{"compound": "TaNiP (tantalum nickel phosphide)", "space_group": "P-62m, No. 189", "method": "r²SCAN", "formation energy from the elements [eV per atom]": -0.74}
{"compound": "Ni2TaSi (nickel tantalum silicide)", "space_group": "Imm2, No. 44", "method": "r²SCAN", "formation energy from the elements [eV per atom]": -0.56}
{"compound": "Mg2TiNbO5N", "space_group": "Pbca, No. 61", "method": "HSE", "calculated band gap [eV]": 3.62}
{"compound": "Si3BP5", "space_group": "P63/mmc, No. 194", "method": "r²SCAN+rVV10", "mass density [g/cc]": 2.72, "energy relative to the most stable decomposition products [meV/atom]": 362, "cohesive energy [eV per atom]": 4.16, "density of states at the Fermi energy [per eV per atom]": 0.35}
{"compound": "Li-Co-Ga compound Li11CoGa4", "space_group": "P-43m, No. 215", "method": "r²SCAN", "formation energy from the elements [eV per atom]": -0.21}
{"compound": "CdInSnMoO6", "space_group": "R3, No. 146", "method": "r²SCAN+U", "magnetic moment [μB/atom]": 0.00}
{"compound": "SrIn2GeO6", "space_group": "Ibca, No. 73", "method": "r²SCAN", "mass density [g/cc]": 6.02, "energy relative to the most stable decomposition products [meV/atom]": 89, "cohesive energy [eV per atom]": 4.87}
{"compound": "LiSr3OsO6", "space_group": "C2/c", "method": "r²SCAN", "mass density [g/cc]": 5.72, "energy relative to the most stable decomposition products [meV/atom]": 110, "cohesive energy [eV per atom]": 5.28}
{"compound": "Ta2Fe4AlSi (tantalum iron aluminum silicide)", "space_group": "P4/mmm, No. 123", "system": "(113) surface plane", "method": "r²SCAN", "surface formation energy [J m-2]": 2.66}
{"compound": "Ni4Al6O15(BO3)", "space_group": "Pm, No. 6", "method": "r²SCAN", "highest magnetic moment on any atom [μ_B]": 1.94, "magnetisation μ0M [T]": 0.00, "energy by which FM order is favored over the best competing order [meV per magnetic atom]": -44}
{"compound": "C10N2SeF6", "space_group": "P21", "method": "r²SCAN+D4", "calculated band gap [eV]": 1.99}
{"compound": "HfV2O5 (hafnium vanadium oxide)", "space_group": "Cc, No. 9", "method": "r²SCAN+U", "mass density [g/cc]": 6.64, "energy relative to the most stable decomposition products [meV/atom]": 63}
{"compound": "Ba4ZrIr2O12", "space_group": "R-3m", "method": "r²SCAN", "remark": "the magnetic order is undecided", "highest magnetic moment on any atom [μ_B]": 0.99, "magnetisation μ0M [T]": 0.00}
{"compound": "Li9Fe6V(PO4)8", "space_group": "Pm, No. 6", "method": "r²SCAN+U", "formation energy from the elements [eV per atom]": -2.42}
{"compound": "NaLi3Tl2Bi2", "space_group": "P-3m1", "method": "r²SCAN+rVV10", "magnetic moment [μB/atom]": 0.00}
{"compound": "Rb3SmSb2", "space_group": "Ibam", "method": "mBJ", "remark": "4f levels left out", "calculated difference between the lowest direct gap and the fundamental band gap in mBJ [eV]": 0.06}
{"compound": "Nb-V-Cr-Au compound NbV4CrAu2", "space_group": "P-4m2, No. 115", "method": "r²SCAN", "calculated band gap [eV]": 0.00}
{"compound": "ZrGe3 (zirconium germanide)", "space_group": "Pmma, No. 51", "method": "r²SCAN", "magnetic moment [μB/atom]": 0.00}
{"compound": "chalcopyrite cadmium silicon diarsenide", "system": "light: lamp, lifetime: 1, gap: HSE06, bands: semilocal", "method": "AMSET (on r²SCAN's bands)", "electron mobility μn in the solar cell [cm² V⁻¹ s⁻¹]": 2408.6, "hole mobility in the cell [cm² V⁻¹ s⁻¹]": 357.7}
{"compound": "hafnium(IV) carbonate", "space_group": "P-1, No. 2", "method": "r²SCAN+rVV10", "mass density [g/cc]": 5.06, "energy relative to the most stable decomposition products [meV/atom]": 52, "cohesive energy [eV per atom]": 6.51}
{"compound": "ScZr3N5 (scandium zirconium nitride)", "space_group": "C2/m, No. 12", "method": "r²SCAN", "calculated band gap [eV]": 0.87}
{"compound": "Sr2Y2CP2", "space_group": "Cmce", "method": "r²SCAN", "cell volume per atom [A^3/atom]": 25.1}
{"compound": "MgSc2TiS6 (magnesium scandium titanium sulfide)", "space_group": "R-3, No. 148", "method": "r²SCAN", "mass density [g/cc]": 2.86, "energy relative to the most stable decomposition products [meV/atom]": 43, "cohesive energy [eV per atom]": 5.05}
{"compound": "Bi2ZrO5 (bismuth zirconium oxide)", "space_group": "P21/c, No. 14", "method": "r²SCAN+rVV10", "calculated band gap [eV]": 2.57}
{"compound": "Co6InN3 (cobalt indium nitride)", "space_group": "Cmcm, No. 63", "method": "r²SCAN", "remark": "the magnetic order is undecided", "highest magnetic moment on any atom [μ_B]": 2.06, "magnetisation μ0M [T]": 0.73, "absolute value of the spin polarization at EF [%]": 65, "energy by which FM order is favored over the best competing order [meV per magnetic atom]": 0.0}
{"compound": "8H-SiC", "space_group": "P63mc", "method": "derived from evGW0 from r²SCAN and from G0W0 from r²SCAN", "change in the G0W0 bandgap due to eigenvalue self-consistency in G (evGW0) [eV]": 0.07}
{"compound": "Mg9Tc(CN2)10", "space_group": "P-3m1, No. 164", "system": "double counting: fixed, bands: pbesol, kelvin: 600", "method": "PBEsol+DMFT at 600 K with a fixed double counting", "DMFT magnetic-ion character of the band-edge states (lesser of the two edge values, 0 if there is no gap or a broad band defines it) [%]": 0.00}
{"compound": "Ti2CrMn2C2 (titanium chromium manganese carbide)", "space_group": "I4/mmm, No. 139", "system": "double counting: fixed, bands: r2scan, kelvin: 600", "method": "r²SCAN+DMFT at 600 K with a fixed double counting, paramagnetic", "charge gap of the paramagnetic DMFT solution [eV]": 0.0, "largest DMFT instantaneous on-site magnetic moment (z component) [μ_B]": 2.24}
{"compound": "Mg-Ta-Mn compound MgTa2Mn", "space_group": "P4/nmm, No. 129", "method": "r²SCAN", "mass density [g/cc]": 10.54, "energy relative to the most stable decomposition products [meV/atom]": 49, "cohesive energy [eV per atom]": 5.23, "density of states at the Fermi energy [per eV per atom]": 0.44}
{"compound": "BaIr6B4 (barium iridium boride)", "space_group": "P6/mmm, No. 191", "method": "r²SCAN", "cell volume per atom [A^3/atom]": 14.7}
{"compound": "Cr2CoNi2Be20Al5", "space_group": "I-4m2", "method": "r²SCAN", "shear elastic modulus [GPa]": 148.1, "Young modulus [GPa]": 330}
{"compound": "Ca2Cu2O5", "space_group": "C2/c", "method": "r²SCAN", "magnetic moment [μB/atom]": 0.00}